formula & case & functional & result \\
\hline
layered hexagonal ZnO alloyed with Li and Al (25% and 25% of the cation sublattice, respectively), flat layers imposed & stress-free, one quasi-random Zn24Li12Al12O48 cell & r2SCAN+rVV10 & effective coordination number of Zn 4.4; mean bond length of Zn 2.011 Å; effective coordination number of Li 4.2; mean bond length of Li 2.007 Å; effective coordination number of Al 4.3; mean bond length of Al 1.832 Å \\
Zn-doped m-ZrO$_{2}$ (P21/c), 3.12 cat% Zn, with 1.56% compensating O vacancies & clamped to the polar phase's (001) plane at +2% biaxial strain, in its own lowest orientation, one quasi-random Zr31ZnO63 cell & r2SCAN+rVV10 & effective coordination number of Zn 5.3; mean bond length of Zn 2.109 Å; effective coordination number of Zr 6.6; mean bond length of Zr 2.136 Å; effective coordination number of O 3.4; mean bond length of O 2.138 Å \\